nisbite (NiSb2) by r2SCAN meta-GGA (remark: doubtful: two programs disagree under PBEsol) => ⟨ρλ⟩ (orientational average) 14.70 10⁻¹⁶ Ω m²
BaZnCuSi (R3m) by GGA-PBEsol => ⟨ρλ⟩ (orientational average) 13.71 10⁻¹⁶ Ω m², in-plane ρλ product 11.16 10⁻¹⁶ Ω m², ρλ along the c-axis 25.15 10⁻¹⁶ Ω m², Poisson's ratio (Voigt–Reuss–Hill average) 0.281, longitudinal acoustic velocity (polycrystalline average) 4.154 km s⁻¹, transverse acoustic velocity vT in polycrystalline form 2.292 km s⁻¹